DFT results

formula, symmetry, system, functional, ΔH_f [eV per atom]
hexagonal AsGaO3, P6_3mc, -, DFT (r2SCAN), -1.55
cubic Be4OsSi, F-43m, -, DFT (r2SCAN), -0.35
rhombohedral Ho3Mg2N4, R-3m, -, DFT (r2SCAN), -1.50
cubic ordered Ba0.75Ca0.25Br2, P-43m, -, DFT (r2SCAN), -2.45
tetragonal CuSiZr, I4/mmm, -, DFT (r2SCAN), -0.70
tetragonal calcium hydride iodide, P4/nmm, -, HSE06+D3, -1.31
2Ha-tantalum diselenide, -, -, r²SCAN+rVV10, -0.94
monoclinic As2B3O12P, C2, -, DFT (r2SCAN), -2.01
Ba2NH, P-3m1, -, r²SCANh, -0.67
orthorhombic F7In2Tl3, Amm2, -, DFT (r2SCAN), -2.25
orthorhombic BrCoS, Pmmn, -, r²SCAN+rVV10, -0.50
orthorhombic Ba2S4Ti, Pnma, -, r²SCAN+rVV10, -2.14
tetragonal BaCd2Pd2, P4/nmm, -, DFT (r2SCAN), -0.50
trigonal Al2N9Ti8, P3m1, nonmagnetic calculation, DFT (r2SCAN), -1.77
tetragonal vanadium(III) oxybromide, P4/mmm, -, r²SCAN+rVV10, -1.64
cubic OPbRa3, Pm-3m, -, DFT (r2SCAN), -1.41
rhombohedral AgLi8Sr, R-3m, -, DFT (r2SCAN), -0.01
hexagonal nickel carbodiimide, P6_3/mmc, -, DFT (r2SCAN), 0.04
rhombohedral C3Mg3O4Ti4, R-3m, -, DFT-PBEsol, -1.98
monoclinic AsCdCsO4, Cc, -, DFT (r2SCAN), -1.61
cubic Ba2BiO6Tl, Fm-3m, -, DFT-PBEsol, -1.71
orthorhombic Ge5InLi3Pd3, Pbam, -, DFT (r2SCAN), -0.39
tetragonal ordered In0.5Ga0.5Te, I4/mcm, -, HSE06+D3, -0.35
Nb2AlN, P63/mmc, -, DFT (r2SCAN), -0.83